Calculated properties

1. TaRu3 (P63/mmc), (0001) surface, 6.5 Å film: r2SCAN meta-GGA E_vac − EF 4.61 eV
2. Ca3MnN3 (Cmcm), neutral N vacancy (6-fold site), 56-atom cell: r2SCAN-L largest local magnetic moment (spin contribution) 2.074 μ_B